Q: What does r²SCAN+rVV10 give for NaNO3 [#212]?
A: The density is 1.18 g/cm³, the energy above competing phases is 82 meV/atom and the cohesive energy is 3.86 eV/atom.
Measurements on NaNO3 (R-3c) find a cohesive energy of 1795.4 kJ/mol (enthalpy of atomisation at 298.15 K). Measurements on NaNO3 (trigonal, R-3c) find a density of 2.26 g/cm³ (single crystal).

Task: estimate the r²SCAN result for a (1 0 3) slab of LiMg2AlF8 [#113].
Answer: surface energy 0.79 J/m2

Q: What does r²SCAN give for Zr(TeO3)2 [#14]?
A: The density is 5.31 g/cm³, the energy above competing phases is 36 meV/atom and the cohesive energy is 4.96 eV/atom.

Task: estimate the the study of doping limits (r²SCAN, against HSE06's band edges) result for CaAu2HfO4 [#10].
Answer: p-type doping limit above the valence-band top -0.43 eV and n-type doping limit below the conduction-band bottom 2.38 eV

Q: What does r²SCAN give for K3Cu3W2S7 [#4]?
A: The volume is 25.6 Å³/atom.

Q: What does PBEsol give for a (0 0 1) slab of Ti2GaAl4Si [#65]?
A: The surface energy is 1.78 J/m2.

Task: estimate the r²SCAN result for Ti4TcO10 [I41/a].
Answer: density 4.29 g/cm³, energy above competing phases 38 meV/atom and cohesive energy 6.52 eV/atom

Q: What does r²SCAN give for Y2ScIrS6 [#14]?
A: The formation energy is -1.81 eV/atom.

Q: What does r²SCAN give for ScCuSb [#160]?
A: The net magnetic moment is 0.00 μB/atom.

Task: estimate the r²SCAN result for GdAl23GeSi5O48 [P1].
Answer: density 3.88 g/cm³, energy above competing phases 73 meV/atom and cohesive energy 6.36 eV/atom

Task: estimate the PBEsol result for Rh2Au2Hg2Cd3 [Cmmm].
Answer: bulk modulus 121 GPa

Task: estimate the r²SCAN result for TiFeCo2 [#123].
Answer: bulk modulus 176 GPa

Q: What does r²SCAN give for HfMo7 [#12]?
A: The bulk modulus is 245 GPa.

Q: What does r²SCAN+rVV10 give for CdP2 [#92]?
A: The net magnetic moment is 0.00 μB/atom.

Q: What does r²SCAN give for HfZr2C2Te [#194]?
A: The bulk modulus is 168 GPa.

Q: What does r²SCAN+rVV10 give for CuReCl4 [#186]?
A: The density is 5.10 g/cm³ and the cohesive energy is 3.67 eV/atom.